Computed values

compound  space group  system  theory  band gap of the bands used, in HSE06 with spin-orbit coupling [eV]
MgGe3Te4  R3m  temperature: 600, bands: hse06, carriers: holes, doping: 19  r2SCAN's bands fitted to HSE06's (with spin-orbit coupling)  0.64
ScAsTe$_{3}$  Pnma, No. 62  temperature: 600, bands: hse06, carriers: holes, doping: 19  r2SCAN's bands fitted to HSE06's (with spin-orbit coupling)  0.61
Rb$_{2}$Na$_{2}$Sn$_{2}$Sb$_{2}$BrCl  P$\bar{3}$m1, No. 164  -  r2SCAN's bands fitted to HSE06's (with spin-orbit coupling)  1.47
KBaBiUO$_{7}$  P2$_{1}$/m, No. 11  -  r2SCAN's bands fitted to HSE06's (with spin-orbit coupling)  3.10
CsKIn$_{2}$Sb$_{8}$  Pmn2$_{1}$, No. 31  -  r2SCAN's bands fitted to HSE06's (with spin-orbit coupling)  0.60
β-silver gallate  -  -  r2SCAN's bands fitted to HSE06's (with spin-orbit coupling)  1.78
Na$_{6}$LaSb$_{3}$  R$\bar{3}$m, No. 166  -  r2SCAN's bands fitted to HSE06's (with spin-orbit coupling)  0.52
MgZn$_{2}$N$_{2}$  P$\bar{3}$m1, No. 164  -  r2SCAN's bands fitted to HSE06's (with spin-orbit coupling)  1.45
Na$_{2}$MgSi  P4/nmm, No. 129  -  r2SCAN's bands fitted to HSE06's (with spin-orbit coupling)  0.60
bismuth(III) telluride (Bi$_{2}$Te$_{3}$)  P$\bar{3}$m1, No. 164  temperature: 600, bands: hse06, carriers: holes, doping: 19  r2SCAN's bands fitted to HSE06's (with spin-orbit coupling)  0.12
CsPbP  P63mc  temperature: 600, bands: hse06, carriers: holes, doping: 19  r2SCAN's bands fitted to HSE06's (with spin-orbit coupling)  0.73
BiRhTe  P2$_{1}$3, No. 198  temperature: 600, bands: hse06, carriers: electrons, doping: 19  r2SCAN's bands fitted to HSE06's (with spin-orbit coupling)  0.27
Ag$_{2}$InAlTe$_{4}$  I$\bar{4}$, No. 82  temperature: 900, bands: hse06, carriers: electrons, doping: 19  r2SCAN's bands fitted to HSE06's (with spin-orbit coupling)  1.27
gallium(III) phosphide (GaP)  Pnnm, No. 58  temperature: 300, bands: hse06, carriers: holes, doping: 19  r2SCAN's bands fitted to HSE06's (with spin-orbit coupling)  2.13
Cs$_{4}$CdGa$_{12}$Sb$_{6}$P$_{4}$  I$\bar{4}$3m, No. 217  temperature: 900, bands: hse06, carriers: electrons, doping: 19  r2SCAN's bands fitted to HSE06's (with spin-orbit coupling)  1.36
Cs$_{2}$CuSbCl$_{6}$  Fm$\bar{3}$m, No. 225  temperature: 300, bands: hse06, carriers: electrons, doping: 19  r2SCAN's bands fitted to HSE06's (with spin-orbit coupling)  1.67